r2SCAN run on Al3GaP4 in P-43m, #215, boron-on-aluminum substitution, chemically ordered alloy finished: QTAIM charge of the B atom with the defect in the 0 charge state = 0.56 e
LAK on r2SCAN geometries run on non-crystalline In–Ga–Zn oxide with [In]:[Ga]:[Zn] = 4:1:1, O atom (bonded to 3 In and 1 Zn; 2.73 Å from the defect) at an O vacancy holding one H (charge +1; as H on metal; the missing O was bonded to 3 In and 1 Zn; nearest metals In at 2.2 Å, In at 2.3 Å, Zn at 2.5 Å, In at 2.6 Å and Ga at 3.3 Å) (remark: such values missed their lab check; a learned potential made the glass) finished: ¹⁷O C_Q = 2.13 MHz
optB86b-vdW run on PtSSe-GaS heterobilayer in AbbA BcA stacking with PtSSe uppermost, its S atoms at the interface, Pt in the middle and Se outermost, sites labeled bottom to top, uppercase for anions and lowercase for cations, strained to the same lattice parameter (remark: not checked against measurements) finished: electrostatic potential difference (vacuum above minus vacuum below) = 473.4 mV, wavenumber of the rigid-layer shear mode = 18.6 1/cm, layer-breathing phonon frequency with the layers treated as rigid = 28.7 1/cm
RPBE//rev-vdW-DF2 run on the reaction SiF4* → SiF3* + F* on Si-terminated TaSi2(10-12) precovered with 3.9 Cl per nm², 1.53 nm² cell finished: Ea from the adsorbed reactant = 0.91 eV, Ea,rev (from separately adsorbed products) = 0.88 eV, transition-state energy referenced to the vapor-phase reactant = 1.00 eV, ΔETS relative to the clean surface (gas-phase reference for both) = -0.06 eV